Compound  Space group  Case  Functional  Result
TiTaNbMo6  Fmm2, orthorhombic  (110) face, film thickness 8.6 Å  r²SCAN  mean NN distance 2.632 angstrom; geometric slab thickness excluding atomic radii 7.334 angstrom; shortest interatomic distance d_min 2.496 angstrom
Ag4In  R-3m, rhombohedral  (0001) face, film thickness 11.7 Å  r²SCAN  mean NN distance 2.894 angstrom; geometric slab thickness excluding atomic radii 9.498 angstrom; shortest interatomic distance d_min 2.864 angstrom
cobalt diselenide  Fd-3m, cubic  (001) face, film thickness 4.8 Å  GGA-PBEsol  mean NN distance 2.242 angstrom; geometric slab thickness excluding atomic radii 3.084 angstrom; shortest interatomic distance d_min 2.218 angstrom
Hf2CN  I41/amd, tetragonal  (001) face, film thickness 9.1 Å  r²SCAN  mean NN distance 2.212 angstrom; geometric slab thickness excluding atomic radii 6.997 angstrom; shortest interatomic distance d_min 2.119 angstrom
PtCu3  I4/mmm, tetragonal  (100) face, film thickness 7.4 Å  r²SCAN  mean NN distance 2.547 angstrom; geometric slab thickness excluding atomic radii 5.508 angstrom; shortest interatomic distance d_min 2.544 angstrom
Ag3Al5  P4/mmm, tetragonal  (110) face, film thickness 10.1 Å  r²SCAN  mean NN distance 2.804 angstrom; geometric slab thickness excluding atomic radii 8.127 angstrom; shortest interatomic distance d_min 2.784 angstrom
Hf4C3N  P4/mmm, tetragonal  (110) face, film thickness 9.2 Å  r²SCAN  mean NN distance 2.232 angstrom; geometric slab thickness excluding atomic radii 6.991 angstrom; shortest interatomic distance d_min 2.138 angstrom
ordered Zr0.5Ti1.5N  Amm2, orthorhombic  (010) face, film thickness 3.5 Å  r²SCAN  mean NN distance 2.050 angstrom; geometric slab thickness excluding atomic radii 2.561 angstrom; shortest interatomic distance d_min 2.009 angstrom
Mn3B2  P4/mbm  (101) surface, 6.4 Å film  GGA-PBEsol  mean NN distance 1.975 angstrom; geometric slab thickness excluding atomic radii 5.769 angstrom; shortest interatomic distance d_min 1.783 angstrom
Pd3Ge4  R-3m, rhombohedral  (11-20) face, film thickness 5.9 Å  r²SCAN  mean NN distance 2.481 angstrom; geometric slab thickness excluding atomic radii 4.259 angstrom; shortest interatomic distance d_min 2.446 angstrom
Mg2Al2Se5  P-3m1, trigonal  2D sheet, 1 layer thick  HSE06+D3  mean NN distance 2.452 angstrom; out-of-plane distance between the outermost atoms 12.66 angstrom; a-axis length 3.859 angstrom
LiCaAs  -  (001) film, about 8 Å thick, with Sr for the outermost Ca  GGA-PBEsol  mean NN distance 2.662 angstrom; out-of-plane distance between the outermost atoms 7.105 angstrom; distance from a substituent to the closest unsubstituted atom of the slab 2.901 angstrom